Simulation summary

The band of the O-H stretch of OH bonded to Mo (one mode per cell) at the reacting site after the step O-MoO2Cl* + H2O → O-MoO2(OH)* + HCl (earlier: MoO2Cl2 binds at O-H and loses Cl as HCl) on OH-covered monoclinic HfO2(-111) (2.3 terminal OH nm⁻², 2.3 bridging OH nm⁻²) (1.3 nm² surface cell) was studied in GGA-PBEsol (remark: the product may have lower forms), where its mean length of the bonds involved in the stretch equals 0.973 Å. Within HSE06 at r²SCAN's lattice, Mg replacing Ga in gallium(III) nitride (charge -1, C3v symmetry, local vibrational mode: the highest of 2, 2-fold degenerate, in a phonon gap) (remark: its lab check passed, but had no case like this) is found to have a vibrational frequency in the harmonic approximation of 375 1/cm. Within PBEsol on HSE06 geometries, an O vacancy with added H (charge +1; 0.7 Å into the amorphous SiO2 from the interface; nearest its centre are H at 1.2 Å, O at 1.3 Å and Si at 1.6 Å) in a stack of SiO2 on a 4H-SiC(11-20) substrate (remark: atoms' shifts narrowly missed their lab check; one small model of the interface; the passivant doesn't stay bonded at the defect) is found to have a defect-induced initial-state O 1s core-level shift for one atom 1.3 Å from the defect center of 2.76 eV, a defect-induced initial-state Si 2p core-level shift for one atom 1.6 Å from the defect center of 1.13 eV, a defect-induced initial-state Si 2p core-level shift for one atom 2.1 Å from the defect center of 0.50 eV, a defect-induced initial-state O 1s core-level shift for one atom 2.3 Å from the defect center of 1.27 eV, a defect-induced initial-state O 1s core-level shift for one atom 2.5 Å from the defect center of 0.80 eV and a defect-induced initial-state C 1s core-level shift for one atom 2.5 Å from the defect center of 0.99 eV. Within GGA-PBEsol, the band of the Si-O stretch of OH bonded to Si (mixed with the motion of the slab's own bonds; the higher in wavenumber of 2 such; one mode per cell) at the reacting site after the step O-H* + SiMe3(NMe2) → O-SiMe3* + HNMe2 on α-quartz SiO2(0001) with a geminal silanol density of 9.7 nm⁻² (1.4 nm² surface cell) (remark: the product may have lower forms) is found to have a mean length of the bonds involved in the stretch of 1.605 Å. An O atom (neighbours In at 2.02 Å (which has 5 O), In at 2.13 Å (5 O), In at 2.15 Å (5 O); 3.08 Å from the defect) at interstitial H (charge -1; as H on metal; nearest metals Zn at 1.8 Å, In at 1.8 Å, Zn at 3.2 Å, Ga at 3.4 Å and Ga at 3.7 Å) in amorphous InGaZnO_x (In/Ga/Zn molar ratio 4/1/1) was studied in HSE06 ΔSCF on r²SCAN geometries (remark: not checked against measurements; a learned potential made the glass; usually not the lowest form at this charge; includes a lasting rearrangement of the glass; without the cell's charged background, about 0.2 eV higher per unit of positive charge), where its O 1s core-level binding energy shift relative to the O average in the defect-free film equals -0.58 eV. Within r²SCAN+rVV10, the band of the symmetric N-H stretch of weakly hydrogen-bonded NH2 bonded to Hf and Si (2 modes per cell) at the reacting site after the step N-HfCl3* + N2H4 → N-HfCl2(NHNH2)* + HCl (earlier: HfCl4 binds at N-H and loses Cl as HCl) on β-Si3N4(0001) with 6.0 NH2 and 6.0 NH per nm² (1.5 nm² cell) (remark: such values missed their lab check in r2SCAN+rVV10; the product may have lower forms) is found to have an intensity-weighted band center in the harmonic approximation of 3442 1/cm and a harmonic wavenumber with deuterium substituted for hydrogen of 2492 1/cm. Within RPBE on r²SCAN geometries, vacancy-mediated migration of In in TaTiN2 (space group I41/amd) (ordered alloy, substitutional on the N site, paired with a N vacancy) (remark: not checked against measurements; activation energies built on it missed their lab check) is found to have an E_m along [010] of 2.09 eV, an upper bound on the barrier to 3D long-range migration, E_m of 2.16 eV and a highest saddle-point energy for solute jumps, relative to the most stable solute–vacancy pair of 1.00 eV. La replacing Zr in monoclinic zirconium oxide (space group P21/c) (μ_tot(q = +1) = 2 μB, μ_tot(q = 0) = 1 μB) was studied in HSE (remark: the same atoms are lower as another defect; the host itself traps this carrier about as well), where its transition level ε(+/0) measured from the VBM equals 0.39 eV and its transition level ε(+/0) measured down from the CBM equals 4.90 eV.